Calculated properties

| Compound | Symmetry | System | Method | Remark | Energy of formation [eV] |
|---|---|---|---|---|---|
| niobium gallium carbide Nb4GaC2 | #166 | neutral Ga-on-C antisite defect, 28 atoms per supercell, pure elements as reference | MACE-MPA-0 (machine-learned potential) | - | 4.01 |
| HfZr3Al2C2 | P3m1 | neutral Al vacancy (next to 6 Al and 6 Zr), 32-atom cell, from the pure elements | PET-OMAD-S (machine-learned potential) | - | 2.25 |
| La-Sc-Pd compound La3ScPd12 | #123 | neutral La self-interstitial, 32 atoms per supercell, pure elements as reference | r²SCAN+SOC | doubtful: it includes the strain energy of another functional's geometry | 5.34 |
| BaCaGa2Si2 | P63/mmc | neutral Ga vacancy, 36-atom cell, from the pure elements | r²SCAN-L | doubtful: it includes the strain energy of another functional's geometry | 1.34 |
| CdCu2GeS2Te2 | #42 | neutral Cd-on-Cu antisite defect, 32 atoms per supercell, pure elements as reference | DFT (r2SCAN) | - | 0.25 |
| GeSi4Sn3 | #25 | neutral Si-on-Sn antisite defect (next to 1 Ge, 2 Si and 1 Sn), 32 atoms per supercell, pure elements as reference | DFT (PBEsol) | - | -0.11 |
| Bi-Pd compound Bi2Pd | #225 | neutral vacancy on the Bi sublattice, 24-atom cell, Pd-rich growth conditions | SCAN | doubtful: it includes the strain energy of another functional's geometry | 0.83 |
| barium strontium rhenium oxide Ba2SrReO6 | #12 | neutral vacancy on the Ba sublattice, 30 atoms per supercell, pure elements as reference | r²SCAN+rVV10 | doubtful: it includes the strain energy of another functional's geometry | 3.91 |
| Sr-Ir-Sn compound Sr3Ir4Sn4 | #121 | neutral Sn-on-Sr antisite defect, 33 atoms per supercell, pure elements as reference | DFT (PBEsol) | - | 2.25 |
| Co-Cu compound CoCu7 | #139 | neutral vacancy on the Cu sublattice (site 1 of 3), 32-atom cell, Cu-rich growth conditions | DFT (PBEsol) | - | 1.34 |
| As3Nb5P3Ta | #44 | neutral vacancy on the Nb sublattice (site 2 of 5), 48 atoms per supercell, pure elements as reference | hybrid DFT (HSE06) | doubtful: it includes the strain energy of another functional's geometry | 4.76 |
| Ti-Ta-Mo compound TiTa2Mo5 | #139 | neutral vacancy on the Mo sublattice (next to 8 Mo), 32 atoms per supercell, pure elements as reference | hybrid DFT (HSE06) | doubtful: it includes the strain energy of another functional's geometry | 4.96 |
| Pt-Cu compound Pt5Cu4 | #1 | neutral vacancy on the Pt sublattice (site 2 of 5), 36-atom cell, Pt-rich growth conditions | hybrid DFT (HSE06) | doubtful: it includes the strain energy of another functional's geometry | 1.35 |
| MgLaSn | P31m | neutral La vacancy, 27-atom cell, from the pure elements | SevenNet-0 (machine-learned potential) | - | 2.12 |
| Mo3S6Se2V | #156 | neutral interstitial O atom, 36 atoms per supercell, pure elements as reference | DFT-LDA | doubtful: it includes the strain energy of another functional's geometry | -1.30 |
| Ge2Pd3Pt3Si | #143 | neutral vacancy on the Ge sublattice (3-fold site), 27 atoms per supercell, pure elements as reference | DFT (PBEsol) | - | 2.86 |
| Sr-Mg-Sn compound SrMg6Sn2 | #123 | neutral vacancy on the Mg sublattice (site 3 of 3), 36 atoms per supercell, pure elements as reference | r²SCAN+SOC | doubtful: it includes the strain energy of another functional's geometry | 0.90 |
| Zr-Ga-Al compound Zr6GaAl | #187 | neutral vacancy on the Zr sublattice (site 1 of 2), 24 atoms per supercell, pure elements as reference | PET-OMat-S (machine-learned potential) | - | 1.69 |
| Rh-Ni-Cu-Al compound Rh3Ni3Cu2Al8 | #123 | neutral Cu-on-Rh antisite defect (site 1 of 3), 32 atoms per supercell, pure elements as reference | hybrid DFT (HSE06) | doubtful: it includes the strain energy of another functional's geometry | 1.84 |
| lanthanum silver cadmium phosphide LaAgCdP2 | #156 | neutral vacancy on the P sublattice (next to 3 Ag, 1 Cd and 3 La), 45 atoms per supercell, pure elements as reference | r²SCAN+D3(BJ)-ATM | - | 2.94 |
| zinc metavanadate (ZnV2O6) | #38 | neutral vacancy on the O sublattice (2-fold site), 36 atoms per supercell, pure elements as reference | DFT (PBEsol) | doubtful | 4.54 |
| Bi2SbSe3 | #164 | neutral vacancy on the Sb sublattice, 36 atoms per supercell, pure elements as reference | r²SCAN+D3(BJ) | - | 2.02 |
| GeSe2 | I-42d | neutral Ge vacancy, 30-atom cell, Ge-rich | PET-OMat-S (machine-learned potential) | - | 2.14 |
| zinc aluminum selenide (ZnAl2Se4) | #111 | neutral vacancy on the Al sublattice, 56 atoms per supercell, pure elements as reference | hybrid DFT (HSE06) | doubtful: it includes the strain energy of another functional's geometry | 4.57 |
| La-Pd-Sn compound La4PdSn3 | #25 | neutral Sn-on-La antisite defect (next to 2 La, 2 Pd and 5 Sn), 32 atoms per supercell, pure elements as reference | hybrid DFT (HSE06) | doubtful: it includes the strain energy of another functional's geometry | 2.23 |
| MgPb2S2Se | P3m1 | neutral S vacancy (next to 6 Pb), 24-atom cell, from the pure elements | DFT (PBEsol) | - | 2.07 |
| AlAs2Ga6P5 | #8 | neutral vacancy on the As sublattice (site 2 of 2), 42 atoms per supercell, pure elements as reference | DFT (PBEsol) | doubtful | 3.30 |
| Sb4SeTe2 | #12 | neutral vacancy on the Te sublattice (site 1 of 2), 42 atoms per supercell, pure elements as reference | DFT-LDA | doubtful: it includes the strain energy of another functional's geometry | 1.73 |
| rubidium beryllium arsenide RbBe4As3 | #123 | neutral vacancy on the As sublattice (4-fold site), 32 atoms per supercell, pure elements as reference | DFT-LDA | doubtful: it includes the strain energy of another functional's geometry | 3.68 |
| Mg3HfZr12 | P4/mmm | neutral Zr vacancy (site 4 of 5), 32-atom cell, from the pure elements | r²SCAN-L | doubtful: it includes the strain energy of another functional's geometry | 2.41 |
| Ag-Cu-Al compound Ag2Cu3Al8 | #65 | neutral vacancy on the Al sublattice (10-fold site), 26 atoms per supercell, pure elements as reference | rMS-RPBEl | doubtful: it includes the strain energy of another functional's geometry | 1.29 |
| SrMgZn2Ge2 | P-3m1 | neutral Ge interstitial, 24-atom cell, from the pure elements | DFT (r2SCAN) | doubtful | 2.19 |